Simulation summary

Formula, Symmetry, Case, Functional, Atomic volume [Å^3/atom]
InGaAl2P2Sb2, P2, -, DFT-PBEsol, 26
tetragonal Br5PRb2, I4mm, -, BLYP+D3(BJ), 34
Rb2K2BeAsP, R3m, -1% uniaxial strain along [11-20], DFT-PBEsol, 34
CrRh2, Cmcm, -, DFT-PBEsol, 13